Simulation summary

With r2SCAN+rVV10, we obtain for the reaction C2H3O* + H2O → C2H4O + OH* at a full inhibitor layer of acetic acid (bound by AcOH → C2H3O* + O* + ½ H2; 3.9 per nm²) on clean Mo(110) (1.54 nm² surface unit cell) a lower bound for the imaginary normal-mode frequency of the first-order saddle point of 1173 cm-1 and a zero-point energy correction to the transition-state energy relative to the separated reactants of 0.02 eV.